PBE gives Zn₇HgS₆Se₂ (Cm, No. 8) a harmonic average of the effective mass of holes over crystal directions of 0.367 mₑ. PBEsol gives Zn₃HgCdTe₅ (Cm, No. 8) (uniaxial [001] strain of +3%, laterally clamped) a harmonic average of the effective mass of holes over crystal directions of 0.101 mₑ, an energy difference ΔE with respect to the unstrained lattice of 4.907 meV/atom and a tension-positive uniaxial stress of 1.821 GPa. PBE gives potassium hexabromoselenate(IV) (Fm3̄m, No. 225) (uniaxial strain ∥ [111]: -1%) (remark: doubtful) a harmonic average of the effective mass of holes over crystal directions of 1.147 mₑ. PBE gives löllingite-type ruthenium diarsenide (+3% isotropic strain within the (001) plane) (remark: doubtful) a harmonic average of the effective mass of holes over crystal directions of 1.102 mₑ. r²SCAN predicts that cubic LaAlO₃ (Pm3̄m, No. 221) (uniaxial strain ∥ [110]: +3%) has a harmonic average of the effective mass of holes over crystal directions of 0.947 mₑ, an energy difference ΔE with respect to the unstrained lattice of 10.45 meV/atom and a tension-positive uniaxial stress of 10.07 GPa. r²SCAN predicts that VGaC₂ (P6₃mc, No. 186) has a harmonic average of the effective mass of holes over crystal directions of 0.473 mₑ. PBE gives TaBiScKO₆ (P4mm, No. 99) a harmonic average of the effective mass of holes over crystal directions of 1.282 mₑ. LAK gives AlIn₃P₄ (Pm, No. 6) a harmonic average of the effective mass of holes over crystal directions of 0.314 mₑ. rev-vdW-DF2 gives SbAlO3 (P4mm) a harmonic average of the effective mass of holes over crystal directions of 0.449 mₑ. RPBE predicts that Zn₃Be₃SSe₅ (P3m1, No. 156) has a harmonic average of the effective mass of holes over crystal directions of 0.441 mₑ. r2SCAN+D4 gives Ga₂Al₂P₃As (Pm, No. 6) (uniaxial [100] strain of +1.6%, laterally clamped) a harmonic average of the effective mass of holes over crystal directions of 0.319 mₑ. PBE predicts that BaSrHf2O6 (Imm2) (remark: doubtful) has a harmonic average of the effective mass of holes over crystal directions of 2.109 mₑ. TPSS predicts that TaCo₃Li₂O₈ (R3̄m, No. 166) has a harmonic average of the effective mass of holes over crystal directions of 2.636 mₑ. PBEsol gives Ge2Si3 (C2/m) (-1% biaxial strain in the (001) plane) a harmonic average of the effective mass of holes over crystal directions of 0.167 mₑ, an energy difference ΔE with respect to the unstrained lattice of 2.334 meV/atom and a mean in-plane stress (negative in compression) of -1.763 GPa. LDA gives TaBiYKO₆ (P4mm, No. 99) a harmonic average of the effective mass of holes over crystal directions of 1.074 mₑ. PBE gives TiHfSrPbO₆ (F4̄3m, No. 216) (remark: doubtful) a harmonic average of the effective mass of holes over crystal directions of 1.490 mₑ. LDA gives InScN₂ (R3̄m, No. 166) a harmonic average of the effective mass of holes over crystal directions of 0.406 mₑ. GFN1-xTB (tight binding) gives 21R-carborundum (R3m, No. 160) (+2.25% shear deformation between [112̄0] and [11̄00]) a harmonic average of the effective mass of holes over crystal directions of 1.086 mₑ. In experiments on unstrained SiC (4H, P63mc), the hole mass is 1 m_e (300 K). LDA predicts that a sheet of GeS (on the lattice of SnS) (remark: doubtful) has a harmonic average of the effective mass of holes over crystal directions of 1.293 mₑ. PBEsol gives HgZnCd₄Te₆ (Pm, No. 6) (uniaxial strain ∥ [010]: +0.75%) a harmonic average of the effective mass of holes over crystal directions of 0.097 mₑ, an energy difference ΔE with respect to the unstrained lattice of 0.230 meV/atom and a tension-positive uniaxial stress of 0.295 GPa. PBEsol gives rhombohedral potassium metaniobate (uniaxial strain ∥ [112̄0]: -2%) (remark: doubtful) a harmonic average of the effective mass of holes over crystal directions of 1.481 mₑ. revPBE predicts that zinc monosulfide (P3m1, No. 156) has a harmonic average of the effective mass of holes over crystal directions of 0.392 mₑ. Experiment gives ZnS (wurtzite, P63mc) a hole mass of 0.6 m_e. r²SCAN predicts that SnGe₅N₈ (R3̄m, No. 166) (-0.8% isotropic strain within the (112̄0) plane) (remark: doubtful) has a harmonic average of the effective mass of holes over crystal directions of 0.836 mₑ. PBEsol gives ScInCu₂O₄ (P3̄1m, No. 162) a harmonic average of the effective mass of holes over crystal directions of 2.515 mₑ.